Computed values

low-density a-InGaZnO4 (ρ = 4.75 g/cm³), In atom (bonded to 5 O; 2.55 Å from the defect) at interstitial H (charge +1; as a hydroxyl; nearest metals Zn at 2.5 Å, In at 2.6 Å, Ga at 2.6 Å, Zn at 2.6 Å and Zn at 2.8 Å) | LAK on r²SCAN geometries (remark: such values missed their lab check, which had only other elements; a learned potential made the glass; includes a lasting rearrangement of the glass) | nuclear quadrupole interaction constant C_Q(¹¹⁵In) 175 MHz